Computed values

Calculations on Ca3MgNi2 (C2/m) with r2SCAN+rVV10 yield an imaginary dielectric function ε2 (interband only) at 3 eV of 6.5 and an imaginary dielectric function ε2 (interband only) at 5 eV of 2.5.
With r²SCAN, we obtain for Mg4Ga (Imma) an imaginary dielectric function ε2 (interband only) at 3 eV of 4.9 and an imaginary dielectric function ε2 (interband only) at 5 eV of 0.78.
With r2SCAN+rVV10, we obtain for Y6PTe3S2 (C2/m, #12) an imaginary dielectric function ε2 (interband only) at 0.5 eV of 46, an imaginary dielectric function ε2 (interband only) at 0.75 eV of 43, an imaginary dielectric function ε2 (interband only) at 1 eV of 12, an imaginary dielectric function ε2 (interband only) at 1.25 eV of 5.6, an imaginary dielectric function ε2 (interband only) at 1.5 eV of 5.4 and an imaginary dielectric function ε2 (interband only) at 2 eV of 13.
Calculations on the La-Ni-Al compound La3Ni2Al3 (Cmcm, #63) with r²SCAN yield an imaginary dielectric function ε2 (interband only) at 0.5 eV of 88, an imaginary dielectric function ε2 (interband only) at 0.75 eV of 54, an imaginary dielectric function ε2 (interband only) at 1 eV of 40, an imaginary dielectric function ε2 (interband only) at 1.25 eV of 31, an imaginary dielectric function ε2 (interband only) at 1.5 eV of 24 and an imaginary dielectric function ε2 (interband only) at 2 eV of 19.
With r²SCAN, we obtain for the titanium arsenide Ti4As3 (I-43d, #220) an imaginary dielectric function ε2 (interband only) at 0.5 eV of 61, an imaginary dielectric function ε2 (interband only) at 0.75 eV of 52, an imaginary dielectric function ε2 (interband only) at 1 eV of 36, an imaginary dielectric function ε2 (interband only) at 1.25 eV of 32, an imaginary dielectric function ε2 (interband only) at 1.5 eV of 28 and an imaginary dielectric function ε2 (interband only) at 2 eV of 13.
With r²SCAN, we obtain for Y2Pt6CuB (R-3m) an imaginary dielectric function ε2 (interband only) at 0.5 eV of 61, an imaginary dielectric function ε2 (interband only) at 0.75 eV of 41, an imaginary dielectric function ε2 (interband only) at 1 eV of 26, an imaginary dielectric function ε2 (interband only) at 1.25 eV of 23, an imaginary dielectric function ε2 (interband only) at 1.5 eV of 25 and an imaginary dielectric function ε2 (interband only) at 2 eV of 25.
With r²SCAN, we obtain for the Sc-Ga-Sn compound Sc4Ga3Sn (Imm2, #44) an imaginary dielectric function ε2 (interband only) at 3 eV of 11 and an imaginary dielectric function ε2 (interband only) at 5 eV of 11.
With r2SCAN+rVV10, we obtain for the strontium bismuth sulfide Sr3BiS4 (I4/mmm, #139) an imaginary dielectric function ε2 (interband only) at 3 eV of 0.33 and an imaginary dielectric function ε2 (interband only) at 5 eV of 6.5.
With r²SCAN, we obtain for the Ca-Ag-Sn compound Ca3Ag2Sn4 (C2/m, #12) an imaginary dielectric function ε2 (interband only) at 3 eV of 16 and an imaginary dielectric function ε2 (interband only) at 5 eV of 5.8.
With r²SCAN, we obtain for the thallium copper selenide TlCu4Se3 (P4/mmm, #123) an imaginary dielectric function ε2 (interband only) at 3 eV of 7.9 and an imaginary dielectric function ε2 (interband only) at 5 eV of 5.7.
With r²SCAN, we obtain for the magnesium nickel arsenide MgNi2As2 (C2/m, #12) an imaginary dielectric function ε2 (interband only) at 3 eV of 12 and an imaginary dielectric function ε2 (interband only) at 5 eV of 9.1.
Calculations on the Ba-Ir-Ag compound Ba4Ir3Ag (Pm, #6) with r²SCAN yield an imaginary dielectric function ε2 (interband only) at 3 eV of 12 and an imaginary dielectric function ε2 (interband only) at 5 eV of 5.2.
With r²SCAN, we obtain for ordered Zr0.5Ti0.5Rh (P4/mmm, #123) an imaginary dielectric function ε2 (interband only) at 3 eV of 17 and an imaginary dielectric function ε2 (interband only) at 5 eV of 12.
Calculations on Mg5Al2 (C2/m) with r²SCAN yield an imaginary dielectric function ε2 (interband only) at 0.5 eV of 152, an imaginary dielectric function ε2 (interband only) at 0.75 eV of 80, an imaginary dielectric function ε2 (interband only) at 1 eV of 58, an imaginary dielectric function ε2 (interband only) at 1.25 eV of 43, an imaginary dielectric function ε2 (interband only) at 1.5 eV of 42 and an imaginary dielectric function ε2 (interband only) at 2 eV of 16.
With r²SCAN, we obtain for ordered Sn0.75Ge0.25 (P-4m2, #115) an imaginary dielectric function ε2 (interband only) at 3 eV of 21 and an imaginary dielectric function ε2 (interband only) at 5 eV of 7.9.
With r²SCAN, we obtain for the Hf-Ta-Zn compound HfTaZn4 (F-43m, #216) an imaginary dielectric function ε2 (interband only) at 0.5 eV of 72, an imaginary dielectric function ε2 (interband only) at 0.75 eV of 50, an imaginary dielectric function ε2 (interband only) at 1 eV of 43, an imaginary dielectric function ε2 (interband only) at 1.25 eV of 30, an imaginary dielectric function ε2 (interband only) at 1.5 eV of 26 and an imaginary dielectric function ε2 (interband only) at 2 eV of 17.
With r²SCAN, we obtain for L21 MnRh2Si an imaginary dielectric function ε2 (interband only) at 3 eV of 13 and an imaginary dielectric function ε2 (interband only) at 5 eV of 10.
With r²SCAN, we obtain for the Nb-Pt-Zn compound NbPt6Zn (P4/mmm, #123) an imaginary dielectric function ε2 (interband only) at 0.5 eV of 17, an imaginary dielectric function ε2 (interband only) at 0.75 eV of 32, an imaginary dielectric function ε2 (interband only) at 1 eV of 50, an imaginary dielectric function ε2 (interband only) at 1.25 eV of 55, an imaginary dielectric function ε2 (interband only) at 1.5 eV of 40 and an imaginary dielectric function ε2 (interband only) at 2 eV of 32.
With r²SCAN, we obtain for the Ca-Y-Al compound CaYAl (P63/mmc, #194) an imaginary dielectric function ε2 (interband only) at 3 eV of 11 and an imaginary dielectric function ε2 (interband only) at 5 eV of 5.1.
With r²SCAN, we obtain for the zirconium boride Zr2B (R3m, #160) an imaginary dielectric function ε2 (interband only) at 3 eV of 13 and an imaginary dielectric function ε2 (interband only) at 5 eV of 8.8.
With r²SCAN, we obtain for the Mg-Pt-Cu-Zn compound MgPtCuZn (F-43m, #216) an imaginary dielectric function ε2 (interband only) at 0.5 eV of 35, an imaginary dielectric function ε2 (interband only) at 0.75 eV of 65, an imaginary dielectric function ε2 (interband only) at 1 eV of 22, an imaginary dielectric function ε2 (interband only) at 1.25 eV of 11, an imaginary dielectric function ε2 (interband only) at 1.5 eV of 5.5 and an imaginary dielectric function ε2 (interband only) at 2 eV of 3.2.
With r²SCAN, we obtain for RhPdZn2 (P4/mmm) an imaginary dielectric function ε2 (interband only) at 0.5 eV of 15, an imaginary dielectric function ε2 (interband only) at 0.75 eV of 18, an imaginary dielectric function ε2 (interband only) at 1 eV of 19, an imaginary dielectric function ε2 (interband only) at 1.25 eV of 21, an imaginary dielectric function ε2 (interband only) at 1.5 eV of 24 and an imaginary dielectric function ε2 (interband only) at 2 eV of 18.
Calculations on the Mg-Pt-Sn compound MgPt9Sn2 (P4/mmm, #123) with r²SCAN yield an imaginary dielectric function ε2 (interband only) at 0.5 eV of 22, an imaginary dielectric function ε2 (interband only) at 0.75 eV of 28, an imaginary dielectric function ε2 (interband only) at 1 eV of 32, an imaginary dielectric function ε2 (interband only) at 1.25 eV of 34, an imaginary dielectric function ε2 (interband only) at 1.5 eV of 35 and an imaginary dielectric function ε2 (interband only) at 2 eV of 41.
With r2SCAN+rVV10, we obtain for the barium copper tin arsenide BaCuSnAs2 (C2/m, #12) an imaginary dielectric function ε2 (interband only) at 0.5 eV of 31, an imaginary dielectric function ε2 (interband only) at 0.75 eV of 14, an imaginary dielectric function ε2 (interband only) at 1 eV of 8.6, an imaginary dielectric function ε2 (interband only) at 1.25 eV of 9.1, an imaginary dielectric function ε2 (interband only) at 1.5 eV of 6.2 and an imaginary dielectric function ε2 (interband only) at 2 eV of 13.
With r²SCAN, we obtain for Y8SiAs4S3 (R-3m, #166) an imaginary dielectric function ε2 (interband only) at 0.5 eV of 6.2, an imaginary dielectric function ε2 (interband only) at 0.75 eV of 2.2, an imaginary dielectric function ε2 (interband only) at 1 eV of 2.0, an imaginary dielectric function ε2 (interband only) at 1.25 eV of 5.1, an imaginary dielectric function ε2 (interband only) at 1.5 eV of 6.8 and an imaginary dielectric function ε2 (interband only) at 2 eV of 6.2.
Calculations on the Zr-Ti-Cu compound ZrTi4Cu (P4/mmm, #123) with r²SCAN yield an imaginary dielectric function ε2 (interband only) at 3 eV of 15 and an imaginary dielectric function ε2 (interband only) at 5 eV of 7.9.
Calculations on the Ba-Co-Al compound BaCo2Al9 (P6/mmm, #191) with r²SCAN yield an imaginary dielectric function ε2 (interband only) at 0.5 eV of 8.6, an imaginary dielectric function ε2 (interband only) at 0.75 eV of 7.6, an imaginary dielectric function ε2 (interband only) at 1 eV of 14, an imaginary dielectric function ε2 (interband only) at 1.25 eV of 22, an imaginary dielectric function ε2 (interband only) at 1.5 eV of 30 and an imaginary dielectric function ε2 (interband only) at 2 eV of 31.
With r²SCAN, we obtain for the Ti-Zn-Al compound Ti2Zn5Al (Pbam, #55) an imaginary dielectric function ε2 (interband only) at 0.5 eV of 44, an imaginary dielectric function ε2 (interband only) at 0.75 eV of 30, an imaginary dielectric function ε2 (interband only) at 1 eV of 29, an imaginary dielectric function ε2 (interband only) at 1.25 eV of 20, an imaginary dielectric function ε2 (interband only) at 1.5 eV of 17 and an imaginary dielectric function ε2 (interband only) at 2 eV of 16.
With r²SCAN, we obtain for the Ti-Rh-Ir compound TiRh2Ir (P4/mmm, #123) an imaginary dielectric function ε2 (interband only) at 3 eV of 34 and an imaginary dielectric function ε2 (interband only) at 5 eV of 7.2.
With r²SCAN, we obtain for the niobium vanadium boride NbVB4 (P6/mmm, #191) an imaginary dielectric function ε2 (interband only) at 3 eV of 9.1 and an imaginary dielectric function ε2 (interband only) at 5 eV of 9.1.
Calculations on rock-salt thulium monoantimonide with r2SCAN+rVV10 yield an imaginary dielectric function ε2 (interband only) at 3 eV of 11 and an imaginary dielectric function ε2 (interband only) at 5 eV of 13.
Calculations on the Ag-Au-In compound Ag4Au3In (Immm, #71) with r²SCAN yield an imaginary dielectric function ε2 (interband only) at 0.5 eV of 128, an imaginary dielectric function ε2 (interband only) at 0.75 eV of 62, an imaginary dielectric function ε2 (interband only) at 1 eV of 24, an imaginary dielectric function ε2 (interband only) at 1.25 eV of 17, an imaginary dielectric function ε2 (interband only) at 1.5 eV of 8.4 and an imaginary dielectric function ε2 (interband only) at 2 eV of 4.6.